formula & system & functional & remark & result \\
\hline
amorphous Ga-Zn oxide (Ga:Zn = 5:1) & O atom (neighbours Ga at 1.85 Å (which has 5 O), Ga at 1.87 Å (2 O), Ga at 1.96 Å (6 O); 2.94 Å from the defect) at an O vacancy holding one H (charge 0; as H on metal; the missing O was bonded to 3 Ga; nearest metals Ga at 1.6 Å, Ga at 1.8 Å, Ga at 2.3 Å, Ga at 3.4 Å and Ga at 3.5 Å) & LAK on r²SCAN geometries & a learned potential made the glass; this form is never the stable one in HSE06 & net s spin on the atom (in its PAW sphere) 0.006 electrons; net p spin on the atom (in its PAW sphere) 0.046 electrons \\
amorphous InGaZnO_x (In/Ga/Zn molar ratio 4/2/3) & In atom (neighbours O at 2.08, 2.12, 2.12, 2.18 and 2.22 Å; nearest metal In at 3.21 Å; 4.5 Å from the defect) at an O vacancy (charge +1; the missing O was bonded to 3 In; nearest metals In at 2.1 Å, In at 2.1 Å, In at 2.5 Å, Zn at 2.9 Å and In at 3.3 Å) & r2SCAN & a learned potential made the glass; it may ionize in a larger cell; this form is never the stable one in HSE06 & net s spin on the atom (in its PAW sphere) 0.007 electrons; net p spin on the atom (in its PAW sphere) 0.000 electrons; net d spin on the atom (in its PAW sphere) 0.000 electrons \\